Compound; Symmetry; System; Theory; Remark; Result
MgMnRhPt; No. 216; -; DFT (r2SCAN); -; "density of states within about 0.2 eV of the Fermi level 0.349 states/eV per atom; mean Fermi velocity 6.095 10⁵ m/s; spin polarisation near the Fermi level 8.26 %; largest spin moment on one atom 3.935 μB"
CrPdP; -; (101̄0)-cut slab, thickness ≈ 11 Å, Mn substituted for the outermost Cr; hybrid DFT (HSE06); -; "density of states within about 0.2 eV of the Fermi level 0.222 states/eV per atom; spin polarisation near the Fermi level 72.80 %; largest spin moment on one atom 4.160 μB"
La₂Pd₃Zn₆(101̄0) surface; No. 189; 19.8 Å slab; DFT (PBEsol); -; density of states within about 0.2 eV of the Fermi level 0.501 states/eV per atom
TaVCrC₂(112̄0) surface; No. 160; 8.9 Å slab; WC; -; "density of states within about 0.2 eV of the Fermi level 0.700 states/eV per atom; spin polarisation near the Fermi level -3.42 %; largest spin moment on one atom 1.585 μB"
SrAl; No. 166; -; DFT-LDA; -; "density of states within about 0.2 eV of the Fermi level 0.620 states/eV per atom; mean Fermi velocity 3.228 10⁵ m/s"
Mg₂LaY₂(001) surface; No. 63; 11.0 Å slab; HSE12s; -; density of states within about 0.2 eV of the Fermi level 1.118 states/eV per atom
Sc2ZrCoCu2Al3; Amm2; (010) surface, 22.6 Å film; HISS; -; density of states within about 0.2 eV of the Fermi level 0.553 states/eV per atom
Zr₃Ti₂N₅(010) surface; No. 71; 4.4 Å slab; DFT-LDA; doubtful; density of states within about 0.2 eV of the Fermi level 0.471 states/eV per atom
Mg₃Pd(112̄0) surface; No. 194; 11.5 Å slab; SCAN+rVV10; doubtful; density of states within about 0.2 eV of the Fermi level 0.507 states/eV per atom
NiAs-type IrSn(010) surface; -; 10.3 Å slab; DFT (r2SCAN); -; density of states within about 0.2 eV of the Fermi level 0.368 states/eV per atom
Ti2WAl; P4/mmm; (110) surface, 6.8 Å film; rMS-RPBEl; -; density of states within about 0.2 eV of the Fermi level 1.191 states/eV per atom
Sc₂InN(001) surface; No. 63; 11.2 Å slab; MS1; -; density of states within about 0.2 eV of the Fermi level 0.556 states/eV per atom
Ba₂IrNiZn₆(112̄0) surface; No. 166; 9.9 Å slab; DFT-LDA; -; density of states within about 0.2 eV of the Fermi level 0.452 states/eV per atom
ScAgAs₂(101) surface; No. 129; 10.7 Å slab; DFT (r2SCAN); -; density of states within about 0.2 eV of the Fermi level 0.321 states/eV per atom
PtSi₂; No. 58; -; DFT (PBEsol); -; density of states within about 0.2 eV of the Fermi level 0.326 states/eV per atom
Ag₄SnSe₅; -; (001)-cut slab, ~8 Å thick; SOGGA; -; density of states within about 0.2 eV of the Fermi level 0.561 states/eV per atom
PdGaF₆(010) surface; No. 2; 7.5 Å slab; DFT (PBEsol); -; density of states within about 0.2 eV of the Fermi level 0.665 states/eV per atom
CaLa₅(110) surface; No. 123; 10.3 Å slab; HSEsol; -; density of states within about 0.2 eV of the Fermi level 1.277 states/eV per atom
CuS₂; No. 166; -; DFT (r2SCAN); -; "density of states within about 0.2 eV of the Fermi level 0.413 states/eV per atom; mean Fermi velocity 6.298 10⁵ m/s"
In; P4132; (001) surface, 8.1 Å film; GAM; doubtful; density of states within about 0.2 eV of the Fermi level 0.427 states/eV per atom
La₂IrAg(101̄0) surface; No. 166; 12.1 Å slab; DFT (r2SCAN); -; density of states within about 0.2 eV of the Fermi level 0.717 states/eV per atom
Y₃NiGa₃Sn₂(101̄0) surface; No. 189; 12.4 Å slab; DFT (PBEsol); -; density of states within about 0.2 eV of the Fermi level 0.497 states/eV per atom
YFeGe₂(112̄0) surface; No. 166; 6.0 Å slab; DFT (r2SCAN); not the ground state; "density of states within about 0.2 eV of the Fermi level 0.441 states/eV per atom; spin polarisation near the Fermi level -0.45 %; largest spin moment on one atom 2.857 μB"
Mg₂RhSi(101̄0) surface; No. 194; 7.2 Å slab; DFT (r2SCAN); -; density of states within about 0.2 eV of the Fermi level 0.479 states/eV per atom
Ba₂Cu₃O₅(010) surface; No. 71; 5.9 Å slab; HISS; -; density of states within about 0.2 eV of the Fermi level 0.230 states/eV per atom
Sc₄TiAs₅; -; (100)-cut slab, approx. thickness: 8 Å, orientation: {310} (parent cubic basis), substitution: Mg for outermost Sc; DFT (r2SCAN); -; density of states within about 0.2 eV of the Fermi level 0.127 states/eV per atom
Sc₅GaTe₄; No. 87; -; mBEEF; -; density of states within about 0.2 eV of the Fermi level 0.481 states/eV per atom
SrRu₂Ge₂(010) surface; No. 70; 7.8 Å slab; DFT-LDA; -; density of states within about 0.2 eV of the Fermi level 0.753 states/eV per atom
La₃AuAl₃Si₂(101̄0) surface; No. 189; 18.7 Å slab; r²SCAN+SOC; -; density of states within about 0.2 eV of the Fermi level 0.453 states/eV per atom
Y₂CuGa; -; (110)-cut slab, thickness ≈ 7 Å, Al substituted for the outermost Ga; DFT (PBEsol); -; density of states within about 0.2 eV of the Fermi level 0.735 states/eV per atom
Sc2MnRh3; Cmmm; (010) surface, 13.1 Å film; DFT (r2SCAN); -; "density of states within about 0.2 eV of the Fermi level 0.432 states/eV per atom; spin polarisation near the Fermi level 2.16 %; largest spin moment on one atom 3.905 μB"
TiCrAlC; P-6m2; -; DFT-LDA; -; density of states within about 0.2 eV of the Fermi level 0.698 states/eV per atom